First-principles data

Crystal	Space group	Theory	Result
monoclinic Ag5Cu3HP4O16	C2/c	r²SCAN+U	3p orbital population per P atom (occupied states) 1.1; centroid of the occupied P 3p PDOS (E_VBM = 0) -6.02 eV; 2p orbital population per O atom (occupied states) 5.1; centroid of the occupied O 2p PDOS (E_VBM = 0) -3.93 eV
monoclinic C12H12CdCl2N2	C2/c	r²SCAN+rVV10	2p orbital population per N atom (occupied states) 3.5; centroid of the occupied N 2p PDOS (E_VBM = 0) -3.88 eV; 1s orbital population per H atom (occupied states) 0.7; centroid of the occupied H 1s PDOS (E_VBM = 0) -5.15 eV; 4d orbital population per Cd atom (occupied states) 10; centroid of the occupied Cd 4d PDOS (E_VBM = 0) -6.27 eV
monoclinic CH5ClNO3PZn	P21/c	r²SCAN+rVV10	2p orbital population per C atom (occupied states) 3.2; centroid of the occupied C 2p PDOS (E_VBM = 0) -4.49 eV; 3p orbital population per P atom (occupied states) 1.2; centroid of the occupied P 3p PDOS (E_VBM = 0) -4.67 eV; 2p orbital population per O atom (occupied states) 5.1; centroid of the occupied O 2p PDOS (E_VBM = 0) -2.48 eV
tetragonal Ti9NbZn2	P4/mmm	r²SCAN	3d orbital population per Ti atom (occupied states) 3.0; centre of gravity of the occupied Ti 3d states with respect to the Fermi energy -1.27 eV; 4d orbital population per Nb atom (occupied states) 4.5; centre of gravity of the occupied Nb 4d states with respect to the Fermi energy -1.81 eV; 3d orbital population per Zn atom (occupied states) 9.9; centre of gravity of the occupied Zn 3d states with respect to the Fermi energy -7.02 eV
monoclinic Rh4Sn3P	Pm	r²SCAN	3p orbital population per P atom (occupied states) 3.3; centre of gravity of the occupied P 3p states with respect to the Fermi energy -4.47 eV
monoclinic Al(NO3)3·6H2O	C2/c	r²SCAN+rVV10	2p orbital population per N atom (occupied states) 1.8; centroid of the occupied N 2p PDOS (E_VBM = 0) -7.47 eV; 1s orbital population per H atom (occupied states) 0.4; centroid of the occupied H 1s PDOS (E_VBM = 0) -7.48 eV; 3p orbital population per Al atom (occupied states) 0.7; centroid of the occupied Al 3p PDOS (E_VBM = 0) -5.47 eV
monoclinic Ti8ZnSb2	C2/m	r²SCAN	3d orbital population per Ti atom (occupied states) 3.0; centre of gravity of the occupied Ti 3d states with respect to the Fermi energy -1.26 eV; 3d orbital population per Zn atom (occupied states) 9.9; centre of gravity of the occupied Zn 3d states with respect to the Fermi energy -6.89 eV; 5s orbital population per Sb atom (occupied states) 1.6; centre of gravity of the occupied Sb 5s states with respect to the Fermi energy -10.36 eV
orthorhombic C4H12AlF5N10	Fdd2	r²SCAN+rVV10	1s orbital population per H atom (occupied states) 0.4; centroid of the occupied H 1s PDOS (E_VBM = 0) -8.16 eV; 2p orbital population per F atom (occupied states) 5.7; centroid of the occupied F 2p PDOS (E_VBM = 0) -4.21 eV
tetragonal SrRuP	P4/nmm	r²SCAN+rVV10	4d orbital population per Ru atom (occupied states) 7.6; centre of gravity of the occupied Ru 4d states with respect to the Fermi energy -2.86 eV; 3p orbital population per P atom (occupied states) 3.8; centre of gravity of the occupied P 3p states with respect to the Fermi energy -4.31 eV
monoclinic Y2AuGe2	C2/m	r²SCAN	4p orbital population per Ge atom (occupied states) 3.1; centre of gravity of the occupied Ge 4p states with respect to the Fermi energy -3.12 eV
triclinic C12H17NO3S	P-1	r²SCAN+rVV10	2p orbital population per C atom (occupied states) 2.9; centroid of the occupied C 2p PDOS (E_VBM = 0) -4.47 eV; 1s orbital population per H atom (occupied states) 0.7; centroid of the occupied H 1s PDOS (E_VBM = 0) -4.94 eV; 2p orbital population per O atom (occupied states) 4.8; centroid of the occupied O 2p PDOS (E_VBM = 0) -2.95 eV
tetragonal Ca2NiPd3Ge4	P-4m2	r²SCAN	4p orbital population per Ge atom (occupied states) 3.1; centre of gravity of the occupied Ge 4p states with respect to the Fermi energy -3.27 eV
cubic TiCoRuGa	F-43m	r²SCAN	4s orbital population per Ga atom (occupied states) 1.2; centre of gravity of the occupied Ga 4s states with respect to the Fermi energy -7.85 eV; 4p orbital population per Ga atom (occupied states) 2.5; centre of gravity of the occupied Ga 4p states with respect to the Fermi energy -3.95 eV
Rb2TiMoN4	I-4	r²SCAN	2p orbital population per N atom (occupied states) 4.2; centroid of the occupied N 2p PDOS (E_VBM = 0) -2.28 eV
Ta4MoS8	P63/mmc	r²SCAN	5d orbital population per Ta atom (occupied states) 4.0; 4d orbital population per Mo atom (occupied states) 5.0; centre of gravity of the occupied Mo 4d states with respect to the Fermi energy -3.39 eV; 3p orbital population per S atom (occupied states) 4.4; centre of gravity of the occupied S 3p states with respect to the Fermi energy -4.28 eV
monoclinic C8H14N4NiO8	C2/c	r²SCAN+rVV10	3d orbital population per Ni atom (occupied states) 8.3; centroid of the occupied Ni 3d PDOS (E_VBM = 0) -1.15 eV; 2p orbital population per C atom (occupied states) 2.3; centroid of the occupied C 2p PDOS (E_VBM = 0) -5.74 eV; 2p orbital population per O atom (occupied states) 4.9; centroid of the occupied O 2p PDOS (E_VBM = 0) -4.18 eV
hexagonal Ba3HfRu2O9	P63/mmc	r²SCAN	5p orbital population per Ba atom (occupied states) 5.9; centre of gravity of the occupied Ba 5p states with respect to the Fermi energy -12.30 eV; 5d orbital population per Hf atom (occupied states) 1.8; centre of gravity of the occupied Hf 5d states with respect to the Fermi energy -4.56 eV; 4d orbital population per Ru atom (occupied states) 5.9; centre of gravity of the occupied Ru 4d states with respect to the Fermi energy -3.85 eV
ScNiPtIn	F-43m	r²SCAN	5s orbital population per In atom (occupied states) 1.2; centre of gravity of the occupied In 5s states with respect to the Fermi energy -6.70 eV; 5p orbital population per In atom (occupied states) 2.6; centre of gravity of the occupied In 5p states with respect to the Fermi energy -3.47 eV
tetragonal YCu2Ge2	I4/mmm	r²SCAN	4p orbital population per Ge atom (occupied states) 3.3; centre of gravity of the occupied Ge 4p states with respect to the Fermi energy -3.63 eV
Y2InGa3	Fmmm	r²SCAN	4d orbital population per Y atom (occupied states) 2.0; centre of gravity of the occupied Y 4d states with respect to the Fermi energy -1.94 eV; 5s orbital population per In atom (occupied states) 0.9; centre of gravity of the occupied In 5s states with respect to the Fermi energy -6.69 eV; 5p orbital population per In atom (occupied states) 2.3; centre of gravity of the occupied In 5p states with respect to the Fermi energy -2.80 eV
LuAgW2O8	C2/m	r²SCAN	5d orbital population per W atom (occupied states) 3.1; centroid of the occupied W 5d PDOS (E_VBM = 0) -4.66 eV; 2p orbital population per O atom (occupied states) 4.8; centroid of the occupied O 2p PDOS (E_VBM = 0) -3.00 eV
monoclinic C6H14Cl2N8Sn	P21/c	r²SCAN+rVV10	2p orbital population per N atom (occupied states) 3.5; centroid of the occupied N 2p PDOS (E_VBM = 0) -4.75 eV; 1s orbital population per H atom (occupied states) 0.7; centroid of the occupied H 1s PDOS (E_VBM = 0) -6.41 eV; 3p orbital population per Cl atom (occupied states) 5.6; centroid of the occupied Cl 3p PDOS (E_VBM = 0) -1.11 eV
C14H13BN6ORuS	P-1	r²SCAN+rVV10	2p orbital population per O atom (occupied states) 4.5; centroid of the occupied O 2p PDOS (E_VBM = 0) -6.59 eV; 2p orbital population per N atom (occupied states) 3.3; centroid of the occupied N 2p PDOS (E_VBM = 0) -6.02 eV; 1s orbital population per H atom (occupied states) 0.7; centroid of the occupied H 1s PDOS (E_VBM = 0) -7.09 eV
Ba2AgZn3Sb4	P-4m2	r²SCAN+rVV10	5s orbital population per Sb atom (occupied states) 1.8; centre of gravity of the occupied Sb 5s states with respect to the Fermi energy -9.71 eV; 5p orbital population per Sb atom (occupied states) 4.4; centre of gravity of the occupied Sb 5p states with respect to the Fermi energy -3.05 eV
tetragonal Cs3CuCl5	I422	r²SCAN+U+rVV10	5p orbital population per Cs atom (occupied states) 6.0; centroid of the occupied Cs 5p PDOS (E_VBM = 0) -6.18 eV; 3d orbital population per Cu atom (occupied states) 9.3; centroid of the occupied Cu 3d PDOS (E_VBM = 0) -3.51 eV; 3p orbital population per Cl atom (occupied states) 5.7; centroid of the occupied Cl 3p PDOS (E_VBM = 0) -1.23 eV
Am(IO3)3	P21/c	r²SCAN	6d orbital population per Am atom (occupied states) 1.1; centroid of the occupied Am 6d PDOS (E_VBM = 0) -4.87 eV; 5f orbital population per Am atom (occupied states) 6.1; centroid of the occupied Am 5f PDOS (E_VBM = 0) -0.49 eV; 5p orbital population per I atom (occupied states) 2.1; centroid of the occupied I 5p PDOS (E_VBM = 0) -6.53 eV
hexagonal Th2AuSi3	P-6m2	r²SCAN	6d orbital population per Th atom (occupied states) 2.9; centre of gravity of the occupied Th 6d states with respect to the Fermi energy -2.89 eV; 5f orbital population per Th atom (occupied states) 0.5; centre of gravity of the occupied Th 5f states with respect to the Fermi energy -1.97 eV; 5d orbital population per Au atom (occupied states) 9.4; centre of gravity of the occupied Au 5d states with respect to the Fermi energy -6.03 eV
orthorhombic La4GeSbN	Cmcm	r²SCAN+rVV10	5d orbital population per La atom (occupied states) 1.9; centre of gravity of the occupied La 5d states with respect to the Fermi energy -2.22 eV; 4f orbital population per La atom (occupied states) 0.2; centre of gravity of the occupied La 4f states with respect to the Fermi energy -1.96 eV; 4s orbital population per Ge atom (occupied states) 1.4; centre of gravity of the occupied Ge 4s states with respect to the Fermi energy -7.81 eV
Co3Ti3Te2O16	Cm	r²SCAN+U	5p orbital population per Te atom (occupied states) 1.2; centroid of the occupied Te 5p PDOS (E_VBM = 0) -6.34 eV; 2p orbital population per O atom (occupied states) 4.9; centroid of the occupied O 2p PDOS (E_VBM = 0) -3.35 eV
tetragonal BaCu2	I41/amd	r²SCAN	5p orbital population per Ba atom (occupied states) 6.0; centre of gravity of the occupied Ba 5p states with respect to the Fermi energy -13.89 eV; 3d orbital population per Cu atom (occupied states) 9.9; centre of gravity of the occupied Cu 3d states with respect to the Fermi energy -2.93 eV
orthorhombic SrPd5Si3	Cmcm	r²SCAN	4d orbital population per Pd atom (occupied states) 9.3; centre of gravity of the occupied Pd 4d states with respect to the Fermi energy -3.69 eV; 3p orbital population per Si atom (occupied states) 2.9; centre of gravity of the occupied Si 3p states with respect to the Fermi energy -3.64 eV
orthorhombic CuTiSnS4	Imma	r²SCAN	5p orbital population per Sn atom (occupied states) 1.9; 3p orbital population per S atom (occupied states) 4.7; centre of gravity of the occupied S 3p states with respect to the Fermi energy -3.90 eV